bare α-Al2O3(0001), surface O atom (bonded to 5 Al; 2.1 Å below the adsorbate-free surface's top heavy atom; one of 3 alike) beside the adsorbed product of the step SiMe2(NMe2)2 → SiMe2(NMe2)* + NMe2*, coverage 0.73 per nm²
functional: r²SCAN+rVV10
remark: the product may have lower forms
d_min(O–Al): 1.88 Å
longest O–Al bond: 2.26 Å